unsupported 5-cation-layer HfO₂ (1̄11) slab cleaved from the monoclinic P21/c phase, 44 Å² surface cell, 5 H₂O added to each of the top and bottom faces | r2SCAN+rVV10 (remark: this method missed its lab check) | surface energy (mean of both faces, relative to the crystal and free H2O at 0 K) -0.71 J/m2 | energy change from the bare film (per H2O taken up, negative if favorable) -1.203 eV
unsupported 6-cation-layer (100) slab cleaved from ferroelectric o-ZrO₂ (Pca21), polar axis: c, adsorbates: none | r2SCAN on r2SCAN+rVV10 geometries (remark: not checked against measurements) | surface energy (mean of both faces) 1.50 J/m2 | energy relative to the bulk monoclinic (P21/c) phase 452.9 meV per cation | energy of the crystal that it was cut from relative to the bulk monoclinic (P21/c) phase 50.0 meV per cation | magnitude of the difference between its faces' vacuum levels 0.00 eV
unsupported 6-cation-layer (010) slab cleaved from ferroelectric o-Hf₀.₅Zr₀.₅O₂ (Pca21), [001] polar axis, layer-by-layer Hf/Zr ordering, peroxide-type O adsorption on both faces (1 added O per face per 27 Å²) | r2SCAN+rVV10 (remark: not checked against measurements) | surface energy (mean of both faces, relative to the crystal and free O2 at 0 K) 2.22 J/m2 | energy relative to the bulk monoclinic (P21/c) phase and free O2 at 0 K 651.6 meV per cation | energy of the crystal that it was cut from relative to the bulk monoclinic (P21/c) phase 38.7 meV per cation | energy change from the bare film (per O added as a peroxide, taking up O2, negative if favorable) 0.028 eV | magnitude of the difference between its faces' vacuum levels 0.11 eV | change in ionisation energy from the bare film (from the bulk band edge, mean of both faces) 0.00 eV
substrate-free film of 10 cation layers cut parallel to (112̄0) from a wurtzite-type AlN crystal (P63mc), 27 Å² surface cell, 1 NH₃ added to each of the top and bottom faces | one-shot HSE06 on r2SCAN+rVV10 orbitals and geometries (remark: not checked against measurements) | surface energy (mean of both faces, relative to the crystal and free NH3 at 0 K) 1.35 J/m2 | energy relative to the bulk wurtzite (P63mc) phase and free NH3 at 0 K 225.6 meV per cation | energy change from the bare film (per NH3 taken up, negative if favorable) -1.831 eV